[DFT-r2SCAN] orthorhombic ZnInRhO4 (Imma), at a temperature of 300 K: third- to second-order force ratio F_3/F_2 in percent at classical thermal displacements = 16, percentage contribution of four-phonon processes to the scattering of heat-carrying phonons = 5, percent of lattice heat conduction due to interband phonon tunneling = 1
[r2SCAN+U] triclinic BiNiO3, at a temperature of 300 K: third- to second-order force ratio F_3/F_2 in percent at classical thermal displacements = 15, percentage contribution of four-phonon processes to the scattering of heat-carrying phonons = 6, percent of lattice heat conduction due to interband phonon tunneling = 12
[DFT-r2SCAN] orthorhombic BiCu3S4 (Pmn21), at a temperature of 300 K: third- to second-order force ratio F_3/F_2 in percent at classical thermal displacements = 26, percentage contribution of four-phonon processes to the scattering of heat-carrying phonons = 14, percent of lattice heat conduction due to interband phonon tunneling = 16
[r2SCAN+U] Ca2FeNbO6 (P21/c), at 300 K: third- to second-order force ratio F_3/F_2 in percent at classical thermal displacements = 15, percentage contribution of four-phonon processes to the scattering of heat-carrying phonons = 9, percent of lattice heat conduction due to interband phonon tunneling = 14
[DFT-r2SCAN] cubic W (Pm-3n), at a temperature of 600 K: third- to second-order force ratio F_3/F_2 in percent at classical thermal displacements = 12, percentage contribution of four-phonon processes to the scattering of heat-carrying phonons = 11, percent of lattice heat conduction due to interband phonon tunneling = 2
[DFT-r2SCAN] In3GaN4 (Cm), at 300 K: third- to second-order force ratio F_3/F_2 in percent at classical thermal displacements = 17, percentage contribution of four-phonon processes to the scattering of heat-carrying phonons = 6, percent of lattice heat conduction due to interband phonon tunneling = 0.00
[DFT-r2SCAN] orthorhombic MgScGaO4 (Imma), at a temperature of 600 K: third- to second-order force ratio F_3/F_2 in percent at classical thermal displacements = 23, percentage contribution of four-phonon processes to the scattering of heat-carrying phonons = 7, percent of lattice heat conduction due to interband phonon tunneling = 6
[DFT-r2SCAN] orthorhombic-I ZrO2 (Pbca), at a temperature of 300 K: third- to second-order force ratio F_3/F_2 in percent at classical thermal displacements = 12, percentage contribution of four-phonon processes to the scattering of heat-carrying phonons = 2, percent of lattice heat conduction due to interband phonon tunneling = 6
[DFT-r2SCAN] tetragonal Sr2Mn3Sb2O2 (I4/mmm), at a temperature of 300 K: third- to second-order force ratio F_3/F_2 in percent at classical thermal displacements = 20, percentage contribution of four-phonon processes to the scattering of heat-carrying phonons = 10, percent of lattice heat conduction due to interband phonon tunneling = 5
[r2SCAN+rVV10] tetragonal FeVSe2 (P-4m2), at a temperature of 600 K: third- to second-order force ratio F_3/F_2 in percent at classical thermal displacements = 25, percentage contribution of four-phonon processes to the scattering of heat-carrying phonons = 11, percent of lattice heat conduction due to interband phonon tunneling = 2
[DFT-r2SCAN] NiAs-type MnSe (P63/mmc), at a temperature of 300 K: third- to second-order force ratio F_3/F_2 in percent at classical thermal displacements = 21, percentage contribution of four-phonon processes to the scattering of heat-carrying phonons = 16, percent of lattice heat conduction due to interband phonon tunneling = 8
[r2SCAN+U] monoclinic TlCrP2O7 (P21/c), at a temperature of 300 K: third- to second-order force ratio F_3/F_2 in percent at classical thermal displacements = 13, percentage contribution of four-phonon processes to the scattering of heat-carrying phonons = 16, percent of lattice heat conduction due to interband phonon tunneling = 30
[DFT-r2SCAN] monoclinic Ta2O5 (Cm), at a temperature of 600 K: third- to second-order force ratio F_3/F_2 in percent at classical thermal displacements = 18, percentage contribution of four-phonon processes to the scattering of heat-carrying phonons = 14, percent of lattice heat conduction due to interband phonon tunneling = 50
[DFT-r2SCAN] KCa12Si4O18(SO4)2F (R-3m), at 300 K: third- to second-order force ratio F_3/F_2 in percent at classical thermal displacements = 15, percentage contribution of four-phonon processes to the scattering of heat-carrying phonons = 11, percent of lattice heat conduction due to interband phonon tunneling = 31
[DFT-r2SCAN] catamarcaite Cu6GeWS8, at a temperature of 600 K: third- to second-order force ratio F_3/F_2 in percent at classical thermal displacements = 28, percentage contribution of four-phonon processes to the scattering of heat-carrying phonons = 19, percent of lattice heat conduction due to interband phonon tunneling = 7
[DFT-r2SCAN] half-Heusler ThPtSn, at a temperature of 600 K: third- to second-order force ratio F_3/F_2 in percent at classical thermal displacements = 20, percentage contribution of four-phonon processes to the scattering of heat-carrying phonons = 18, percent of lattice heat conduction due to interband phonon tunneling = 6
[r2SCAN+rVV10] tetragonal AgGaGeSe4 (I-4), at a temperature of 600 K: third- to second-order force ratio F_3/F_2 in percent at classical thermal displacements = 27, percentage contribution of four-phonon processes to the scattering of heat-carrying phonons = 24, percent of lattice heat conduction due to interband phonon tunneling = 10
[DFT-r2SCAN] orthorhombic NaIO2F2 (Cmcm), at a temperature of 300 K: third- to second-order force ratio F_3/F_2 in percent at classical thermal displacements = 17, percentage contribution of four-phonon processes to the scattering of heat-carrying phonons = 33, percent of lattice heat conduction due to interband phonon tunneling = 20
[DFT-r2SCAN] trigonal SrVTeO6 (P312), at a temperature of 600 K: third- to second-order force ratio F_3/F_2 in percent at classical thermal displacements = 21, percentage contribution of four-phonon processes to the scattering of heat-carrying phonons = 7, percent of lattice heat conduction due to interband phonon tunneling = 27
[DFT-r2SCAN] Sc2Zr3Fe2 (C2/m), at 600 K: third- to second-order force ratio F_3/F_2 in percent at classical thermal displacements = 21, percentage contribution of four-phonon processes to the scattering of heat-carrying phonons = 5, percent of lattice heat conduction due to interband phonon tunneling = 7
[DFT-r2SCAN] orthorhombic Ca2MgP2 (Cmc21), at a temperature of 300 K: third- to second-order force ratio F_3/F_2 in percent at classical thermal displacements = 16, percentage contribution of four-phonon processes to the scattering of heat-carrying phonons = 4, percent of lattice heat conduction due to interband phonon tunneling = 5
[r2SCAN+U] trigonal CoSb2O6 (P-31m), at a temperature of 600 K: third- to second-order force ratio F_3/F_2 in percent at classical thermal displacements = 17, percentage contribution of four-phonon processes to the scattering of heat-carrying phonons = 10, percent of lattice heat conduction due to interband phonon tunneling = 6
[r2SCAN+rVV10] rhombohedral Sr3Ca3TiS8 (R-3m), at a temperature of 300 K: third- to second-order force ratio F_3/F_2 in percent at classical thermal displacements = 18, percentage contribution of four-phonon processes to the scattering of heat-carrying phonons = 5, percent of lattice heat conduction due to interband phonon tunneling = 6
[r2SCAN+rVV10] CuAlP2S6 (R3), at 300 K: third- to second-order force ratio F_3/F_2 in percent at classical thermal displacements = 16, percentage contribution of four-phonon processes to the scattering of heat-carrying phonons = 11, percent of lattice heat conduction due to interband phonon tunneling = 3
[r2SCAN+U+rVV10] monoclinic CrCl3, at a temperature of 600 K: third- to second-order force ratio F_3/F_2 in percent at classical thermal displacements = 23, percentage contribution of four-phonon processes to the scattering of heat-carrying phonons = 14, percent of lattice heat conduction due to interband phonon tunneling = 5
[DFT-r2SCAN] bixbyite Y2O3, at a temperature of 600 K: third- to second-order force ratio F_3/F_2 in percent at classical thermal displacements = 20, percentage contribution of four-phonon processes to the scattering of heat-carrying phonons = 4, percent of lattice heat conduction due to interband phonon tunneling = 15
[DFT-r2SCAN] orthorhombic Mg2SnO4 (Pbam), at a temperature of 600 K: third- to second-order force ratio F_3/F_2 in percent at classical thermal displacements = 21, percentage contribution of four-phonon processes to the scattering of heat-carrying phonons = 12, percent of lattice heat conduction due to interband phonon tunneling = 14
[r2SCAN+rVV10] BaSrCa2Se4 (P2/m), at 600 K: third- to second-order force ratio F_3/F_2 in percent at classical thermal displacements = 25, percentage contribution of four-phonon processes to the scattering of heat-carrying phonons = 15, percent of lattice heat conduction due to interband phonon tunneling = 8
[DFT-r2SCAN] CuCrGeS4 (Imma), at 300 K: third- to second-order force ratio F_3/F_2 in percent at classical thermal displacements = 17, percentage contribution of four-phonon processes to the scattering of heat-carrying phonons = 7, percent of lattice heat conduction due to interband phonon tunneling = 2
[r2SCAN+rVV10] monoclinic TaS3 (P21/m), at 300 K: third- to second-order force ratio F_3/F_2 in percent at classical thermal displacements = 14, percentage contribution of four-phonon processes to the scattering of heat-carrying phonons = 5, percent of lattice heat conduction due to interband phonon tunneling = 2
[r2SCAN+U] monoclinic La2NiSnO6 (P21/c), at a temperature of 300 K: third- to second-order force ratio F_3/F_2 in percent at classical thermal displacements = 15, percentage contribution of four-phonon processes to the scattering of heat-carrying phonons = 6, percent of lattice heat conduction due to interband phonon tunneling = 9
[r2SCAN+rVV10] MgZnSe2 (Pmn21), at 300 K: third- to second-order force ratio F_3/F_2 in percent at classical thermal displacements = 21, percentage contribution of four-phonon processes to the scattering of heat-carrying phonons = 14, percent of lattice heat conduction due to interband phonon tunneling = 1